Task: estimate the PBEsol on HSE06 geometries result for In-site Os in bixbyite In<sub>2</sub>O<sub>3</sub> (space group Ia-3) (charge +3, spin 1, on the In site with 6 O at a mean 2.19 Å, about C2 symmetry, nucleus: In with 6 O at 2.13 to 2.41 Å, 3.43 Å from the atom with the most spin, mean of 2 alike).
Answer: C<sub>Q</sub>(¹¹⁵In) 196 MHz and Voronoi atomic spin population ρ 0.011 electrons